First-principles data

When orthorhombic Fe6Pt5Ni (Immm, orthorhombic) (+2% equibiaxial strain in (100)) is calculated with r2SCAN meta-GGA, the net magnetic moment μ is 1.78 μB per atom.
We ran DFT-LDA on trigonal CuPdAu7 (P-31m, trigonal) (remark: doubtful: it includes the strain energy of another functional's geometry) and found that its E_form is 0.00 eV/atom.
We ran PET-OMat-S (machine-learned potential) on cubic Cd4Te3S (Pm-3m, cubic) (remark: without LO-TO splitting) and found that its highest optical phonon frequency at Γ is 129 cm⁻¹.
We ran HSE06+D3(BJ) on trigonal W2TiS2Se4 (P3m1, trigonal) (under uniaxial strain of -3.6% in the [11-20] direction) and found that its computed energy gap is 0.00 eV.
We ran BEEF-vdW on YSc3InN5 (Imm2) and found that its average volume per atom is 12.6 Å³ per atom.
We ran mBEEF on triclinic C34H20F4O2 (P-1, triclinic) (remark: doubtful) and found that its hole effective mass (harmonic mean over directions) is 2.068 m_0.
When tetragonal Sc5Bi4Te (I4/mmm, tetragonal) is calculated with SevenNet-0 (machine-learned potential), the average volume per atom is 27.1 Å³ per atom.
When tetragonal CdSn4S2Te3 (I4/mmm, tetragonal) is calculated with HSEsol, the electronic DOS in a window of about ±0.2 eV centered on the Fermi energy is 0.185 states/eV per atom.
We ran N12-SX on Fe7InN2 (P4/mmm) and found that its maximum local spin moment is 3.087 μB.
We ran SCAN on monoclinic PtPdSi2 (P2_1/m, monoclinic) (+1.2% equibiaxial strain in (010)) and found that its electronic DOS in a window of about ±0.2 eV centered on the Fermi energy is 0.246 states/eV per atom.
We ran r2SCAN meta-GGA on Hf3Sn (Pm-3m) and found that its electronic DOS in a window of about ±0.2 eV centered on the Fermi energy is 0.826 states/eV per atom, its mean magnitude of the group velocity on the Fermi surface is 3.449 10⁵ m/s, its Voigt–Reuss–Hill shear modulus is 57.12 GPa, its Young's modulus E in the Hill approximation is 147.6 GPa, its C11 is 156.5 GPa and its C12 is 99.20 GPa.
When orthorhombic UCo2Ni2Sn (Imm2, orthorhombic) is calculated with BEEF-vdW (remark: doubtful: it includes the strain energy of another functional's geometry), the E_form is -0.14 eV/atom.